We ran r2SCAN+rVV10 on La5IrSe4 in I4/mmm and found that its absorptive part ε$_2$ of the interband dielectric function averaged from 800 to 2500 nm is 18. We ran r2SCAN on Sc$_4$InSbN$_2$ in P$\bar{6}$m2 and found that its DOS at E$_F$ is 0.48 per eV per atom. We ran r2SCAN on MgAgAl in Pnma and found that its small-sphere absorption in water over the 400–700 nm range is 9.3 μm²/μm³ and its small-sphere absorption in water over the 700–1350 nm range is 4.7 μm²/μm³. When CsSrTiI6 in P1 is calculated with HSE06, the calculated direct gap E$_g$^dir is 2.38 eV and the calculated band-gap energy (incl. SOC) is 2.32 eV. We ran r2SCAN on Y$_2$Cr$_4$Ga$_3$C$_3$ in C2/c and found that its E$_f$ is -0.38 eV/atom. When AuGaSn in F$\bar{4}$3m is calculated with r2SCAN, the plasma energy is 7.05 eV, the √⟨v_F²⟩ is 11.8 ×10⁵ m/s and the figure of merit ρ$_{0λ}$ is 12.0 ×10⁻¹⁶ Ω m². When Ti$_2$Pd$_6$Au in C2/m is calculated with r2SCAN, the zz component of the Ti electric-field-gradient tensor in its principal axis system is -1.28 ×10²¹ V/m², the quadrupole asymmetry parameter for titanium is 0.63, the magnitude of the Ti quadrupole coupling constant is 7.63 MHz and the Ti NQR frequency ν$_{NQR}$ (highest line) is 1.57 MHz. We ran r2SCAN on Pa$_5$S$_6$ in C2/m and found that its density of states at the Fermi level with spin-orbit coupling is 1.20 per eV per atom. We ran r2SCAN on BaPt$_6$Al$_{12}$ in R$\bar{3}$m and found that its unscreened free-electron (Drude) plasma energy is 1.96 eV, its smallest principal value of unscreened ħω_p is 1.61 eV, its lowest plasmon excitation energy is 17.76 eV, its total solar absorptance of an opaque surface is 44 %, its daylight transmittance of a 10 nm film is 19 % and its width of the hyperbolic region is 0.00 eV. When Ag$_2$(NH$_3$)$_4$SO$_4$ in P$\bar{4}$2$_1$c is calculated with r2SCAN+rVV10, the H 1s PDOS per atom integrated over occupied states is 0.4, the VBM-referenced center of mass of the occupied H 1s partial DOS is -7.51 eV, the S 3p PDOS per atom integrated over occupied states is 1.2 and the VBM-referenced center of mass of the occupied S 3p partial DOS is -7.08 eV. When TiTaMnFe in P4mm is calculated with r2SCAN, the saturation magnetization is 0.033 T and the Fermi-level spin polarization is 32 %. When Bi2Se2S in R-3m is calculated with HSE06 + SOC, the hole effective mass along the heaviest direction is 0.26 mₑ, the m*$_{DOS}$,h is 0.13 mₑ and the 300 K effective density of valence-band states N$_V$ is 1.2e+18 cm^-3. We ran r2SCAN+U on GdMnSbO6 in P312 and found that its formation energy relative to the convex hull is 0.0 meV atom⁻¹, its mass density is 6.39 g/cm^3 and its formation energy with SOC is -2.409 eV/atom. We ran r2SCAN+rVV10 shifted to the HSE06 gap on Fr$_4$KCl$_5$ in Immm and found that its RI (long-wavelength limit) is 1.61, its electronic dielectric constant is 2.60, its real refractive index (589 nm) is 1.63, its double refraction at long wavelengths is 0.002, its birefringence Δn at 589 nm is 0.003 and its Abbe number (ν$_d$) is 47. When SrMnF$_6$ in R$\bar{3}$ is calculated with r2SCAN + SOC, the MCA constant is -0.030 MJ/m³, the MCA energy is -0.022 meV per magnetic atom and the total spin magnetisation (μ₀M_spin) is 0.30 T. We ran r2SCAN+rVV10 on Au$_2$Se in Pn$\bar{3}$m and found that its 11 component of the elastic stiffness tensor in Voigt notation is 69.7 GPa, its 12 component of the elastic stiffness tensor in Voigt notation is 68.0 GPa and its 44 component of the elastic stiffness tensor in Voigt notation is 1.0 GPa.